Simulation summary

Calculations on MoSeTe (space group R3m) with r²SCAN+D3(BJ) yield a volume of 22.8 Å³ per atom.
With PBE, we obtain for Se$_{8}$TaV (space group P422) a volume of 22.5 Å³ per atom.
Calculations on In3Ga2P2As3 (space group Imm2) with PBE+D3(BJ) yield a volume of 25.2 Å³ per atom.
With PBE+D3(BJ), we obtain for F$_{2}$H$_{2}$K$_{2}$Mg (space group I4/mmm) a volume of 15.7 Å³ per atom.
With PBE, we obtain for AgCo (space group P-6m2) a volume of 14.6 Å³ per atom.
Calculations on Al$_{2}$NbRu$_{4}$Ti (space group R-3m) with PET-OMat-S (machine-learned potential) yield a volume of 14.5 Å³ per atom.
With MACE-MPA-0 (machine-learned potential), we obtain for Ta3Nb4VC2N6 (space group Cm) a volume of 10.9 Å³ per atom.
With r²SCAN, we obtain for ordered LaPd$_{2}$As$_{0.5}$P$_{1.5}$ (space group Amm2) a volume of 18.1 Å³ per atom.